Computed values

r²SCAN run on non-crystalline InGaZnO4 formed by cooling at 270 kelvin per picosecond, O atom (bonded to 2 In and 2 Zn at 2.05 to 2.13 Å), non-defective cell, melt-quench realization 5 (remark: such values missed their lab check; a learned potential made the glass) finished: ¹⁷O QCC (C_Q) = 2.66 MHz, EFG asymmetry parameter η = 0.63
r²SCAN run on quartz (SiO2) [No. 154], Cu in an interstitial position (Cu(i)), energetically preferred configuration in each charge state (remark: a doubtful state; not checked against measurements) finished: minimum principal component of the elastic dipole tensor, charge state -1, Fermi level at the valence band maximum (positive for expansion) = -0.1 eV, intermediate principal value of the elastic dipole tensor (positive = expansive) for charge state -1, Fermi level at the VBM = 11.8 eV, largest principal value of the elastic dipole tensor in charge state -1 with the Fermi level at the VBM (positive for lattice expansion) = 12.5 eV